DFT results

Crystal & Space group & Theory & Result \\
\hline
Bi1 Cu1 Sn1 & F$\bar{4}$3m, cubic & HSE12 & calculated bandgap energy 0.00 eV \\
Nb4W2SiGe3 & Amm2 & r2SCAN & ρ$_{calc}$ 10.26 g/cm³; mean distance to the closest neighbouring atom 2.565 Å; lattice parameter a 3.571 Å; lattice parameter b 9.437 Å; lattice parameter c 9.463 Å; average distance d$_{avg}$ from Si to the 9 nearest atoms 2.601 Å \\